In2PAs (#8), +2% [100] uniaxial strain
functional: DFT (LDA)
E_strain: 2.712 meV atom⁻¹
uniaxial stress (+ tensile, − compressive): 1.674 GPa